[HSE] BNi6Sn2(111) surface (#225), 17.4 Å slab: work function = 4.86 eV
[r²SCAN] Ga2InRhSc4(10-10) surface (#166), 6.8 Å slab: work function = 3.57 eV
[vdW-DF-cx] LaPt(110) surface (#225), 16.8 Å slab: work function = 3.31 eV
[r²SCAN] Ag3Ti2(110) surface (#129), 7.1 Å slab: work function = 4.26 eV
[TASK] LaMgPdSi2(100) surface (#119), 6.3 Å slab: work function = 3.59 eV
[GGA-PBEsol] MnNbRuTi(110) surface (#99), 6.4 Å slab: work function = 4.62 eV
[DFT-LDA] Al3Ti, (111)-cut slab, ca. 11 Å thick, outermost aluminum exchanged for platinum: work function = 4.75 eV
[r²SCAN] CaInZn(10-10) surface (#189), 6.3 Å slab: work function = 2.86 eV
[MS-PBEl] RhTa5(010) surface (#65), 20.3 Å slab: work function = 4.62 eV
[mBEEF] As2BaHf(11-20) surface (#166), 10.0 Å slab: work function = 3.40 eV
[r²SCAN] CuP4, (010) film, about 7 Å thick: work function = 5.18 eV
[HISS+SOC] B2CoLaRu(100) surface (#119), 7.5 Å slab: work function = 3.96 eV
[r²SCAN] Al3Ge2Sc2(100) surface (#12), 14.4 Å slab: work function = 4.02 eV
[HSE] Ni2SiSr(100) surface (#59), 7.9 Å slab: work function = 3.27 eV
[GGA-PBEsol] Sc2W2C3 (C2/m), (001) surface, 15.5 Å film: work function = 4.35 eV
[GGA-PBEsol] Ag6Au3In2, (001)-cut slab, thickness ≈ 10 Å, indices referred to the ordered cell: work function = 4.38 eV
[vdW-DF3-opt2] Ag4Zn(100) surface (#12), 9.5 Å slab: work function = 4.35 eV
[GGA-PBEsol] La2Mg3Pd2, (100)-cut slab, thickness ≈ 14 Å, indices referred to the ordered cell: work function = 3.02 eV
[GGA-PBEsol] GaRuSr(101) surface (#129), 11.3 Å slab: work function = 3.82 eV
[GGA-PBEsol] Al2Ge2Nd(11-20) surface (#164), 4.2 Å slab: work function = 3.85 eV
[HSEsol] ZrAuGa, (11-20) film, about 9 Å thick: work function = 4.63 eV
[GGA-PBEsol] InPtZnZr(110) surface (#216), 9.3 Å slab (remark: doubtful): work function = 4.49 eV
[DFT-LDA] In6MgSn2(0001) surface (#164), 9.9 Å slab: work function = 3.86 eV
[HSE] MoCoNi2 (I4/mmm), (100) surface, 3.5 Å film: work function = 4.73 eV
[GGA-PBEsol] Co5Ta4(100) surface (#139), 8.0 Å slab: work function = 4.09 eV
[N12] Al3Zr2(100) surface (#43), 7.2 Å slab: work function = 3.64 eV
[r²SCAN] Co2Mo2W(110) surface (#107), 10.9 Å slab: work function = 4.99 eV
[r²SCAN] BaPdSb2Zn(110) surface (#129), 4.8 Å slab: work function = 3.48 eV
[rev-vdW-DF2] FePt2Ta(100) surface (#139), 7.7 Å slab: work function = 5.04 eV
[GGA-PBEsol] Mg2IrZn2 (C2/c), (001) surface, 9.9 Å film: work function = 3.97 eV
[GGA-PBEsol] Al5Co2Cu2Ir(010) surface (#12), 6.0 Å slab: work function = 4.74 eV
[HSE] Co2Cu3Ni(11-20) surface (#156), 4.9 Å slab: work function = 4.33 eV